Crystal  Symmetry  System  Theory  Remark  Result
Z-phase NbCrN  -  -  vdW-DF3-opt1  -  density of states within about 0.4 eV of the Fermi energy 0.393 states/eV per atom
Sr3Ti2AlO9  P-3m1  Hf substituting for Ti, 1 in 6  PBEsol  -  density of states within about 0.4 eV of the Fermi energy 0.387 states/eV per atom
tetragonal SrMg₅  P4/mmm  Va_Mg× center (site 2 of 3), 54-atom cell  r2SCAN+SOC  -  density of states within about 0.4 eV of the Fermi energy 0.471 states/eV per atom
rhombohedral ordered Ag₃In₀.₅Al₀.₅  R-3  -  LDA  -  density of states within about 0.4 eV of the Fermi energy 0.268 states/eV per atom
trigonal La₃RhAg₂In₃  P31m  Zn_In center, 1 in 9  PBEsol  -  density of states within about 0.4 eV of the Fermi energy 0.867 states/eV per atom
Mg2ZrFeRh4  P4/mmm  Cd substituting for Mg (site 2 of 2), 1 in 8  r2SCAN+rVV10  -  density of states within about 0.4 eV of the Fermi energy 0.271 states/eV per atom; spin polarisation near the Fermi level 2.91 %; total magnetic moment per cell 17.19 μ_B; largest atomic spin magnetic moment 3.503 μ_B
monoclinic Nb₉Pd₂₅Ge₂  Cm  close pair  r2SCAN+rVV10  -  density of states within about 0.4 eV of the Fermi energy 0.551 states/eV per atom; pair interaction energy E_int (negative values indicate attraction) 1.089 eV
rhombohedral Ag₃SnSe₃  R-3  Se_Sn× center, 28-atom cell  r2SCAN  -  density of states within about 0.4 eV of the Fermi energy 0.246 states/eV per atom
trigonal Nb₄MoCN₄  P3m1  Ta_Nb center (site 2 of 4), 1 in 16  TM  -  density of states within about 0.4 eV of the Fermi energy 0.182 states/eV per atom
rock-salt ScSe  Fm-3m  Te_Se center, 1 in 16  r2SCAN+SOC  -  density of states within about 0.4 eV of the Fermi energy 0.628 states/eV per atom
tetragonal ZrNiSi  P4/nmm  -  SOGGA  -  density of states within about 0.4 eV of the Fermi energy 0.650 states/eV per atom
tetragonal La₂Ir₄CuP₃  P-4m2  -  r2SCAN-L  -  density of states within about 0.4 eV of the Fermi energy 0.430 states/eV per atom
monoclinic Pt₃Ni₂CuAl₆  P2/m  -  r2SCAN  -  density of states within about 0.4 eV of the Fermi energy 0.328 states/eV per atom
A-site-ordered spinel CuGaCr₄S₈  -  Crᵢ× center, 28-atom cell  PBEsol  not the ground state; doubtful: the moment doesn't fit the electron count, so bands are partly filled on this k-mesh  density of states within about 0.4 eV of the Fermi energy 0.269 states/eV per atom; spin polarisation near the Fermi level -8.92 %; total magnetic moment per cell 27.04 μ_B; largest atomic spin magnetic moment 3.178 μ_B
LaCdInGaAl4  P4mm  -  WC  -  density of states within about 0.4 eV of the Fermi energy 0.387 states/eV per atom
Y6NiSb2  P-62m  Ta substituting for Y (11-fold site), 1 in 18  HSE03  -  density of states within about 0.4 eV of the Fermi energy 0.660 states/eV per atom; spin polarisation near the Fermi level 9.18 %; largest atomic spin magnetic moment 0.624 μ_B
tetragonal Sc₅As₄Se  I4/m  -  PBEsol  -  density of states within about 0.4 eV of the Fermi energy 0.264 states/eV per atom
Pb2ZnSnTe4  P4/mmm  -  r2SCAN  doubtful  density of states within about 0.4 eV of the Fermi energy 0.194 states/eV per atom
tetragonal FePd₇  I4/mmm  Va_Pd× center (next to 2 Fe and 10 Pd), 32-atom cell  BEEF-vdW  -  density of states within about 0.4 eV of the Fermi energy 1.088 states/eV per atom; spin polarisation near the Fermi level -23.32 %; total magnetic moment per cell 21 μ_B; largest atomic spin magnetic moment 3.283 μ_B
Nb2W5Mo5  C2/m  neutral W vacancy (next to 6 Mo and 2 W), 36-atom cell  PBEsol  -  density of states within about 0.4 eV of the Fermi energy 0.581 states/eV per atom
La3ZrSb5  P63/mcm  -  r2SCAN+rVV10  -  density of states within about 0.4 eV of the Fermi energy 0.308 states/eV per atom
triclinic Hf₄CN₂  P1  -  r2SCAN+rVV10+SOC  -  density of states within about 0.4 eV of the Fermi energy 0.279 states/eV per atom
orthorhombic ScB₂C  Pmma  P_C center, 1 in 8  HSE06  -  density of states within about 0.4 eV of the Fermi energy 0.179 states/eV per atom
Zr4CO  Pnc2  neutral O interstitial, 24-atom cell  MS-PBEl  -  density of states within about 0.4 eV of the Fermi energy 0.627 states/eV per atom
tetragonal NiRu₄  I4/mmm  -  PBEsol  -  density of states within about 0.4 eV of the Fermi energy 1.165 states/eV per atom
monoclinic Ta₂Nb₄CN₅  C2/m  C_N× center (next to 5 Nb and 1 Ta), 36-atom cell  optB88-vdW  -  density of states within about 0.4 eV of the Fermi energy 0.308 states/eV per atom
tetragonal CrSi  P4/nmm  Va_Si× center, 32-atom cell  PBEsol  -  density of states within about 0.4 eV of the Fermi energy 0.493 states/eV per atom
monoclinic NbTi₅O₁₂  C2/m  Va_O× center (site 1 of 5), 36-atom cell  r2SCAN  -  density of states within about 0.4 eV of the Fermi energy 0.428 states/eV per atom
monoclinic NbAl₂  P2/m  -  PBEsol  -  density of states within about 0.4 eV of the Fermi energy 0.423 states/eV per atom
BaPtGa3  I4mm  neutral Ga vacancy (4-fold site), 25-atom cell  HSE12  -  density of states within about 0.4 eV of the Fermi energy 0.394 states/eV per atom
orthorhombic TaNb₂WS₈  Imm2  -  r2SCAN+D3(BJ)  -  density of states within about 0.4 eV of the Fermi energy 0.527 states/eV per atom
hexagonal CaPd₂Ga₃  P6/mmm  Y_Ca center, 1 in 6  HSE06  -  density of states within about 0.4 eV of the Fermi energy 0.351 states/eV per atom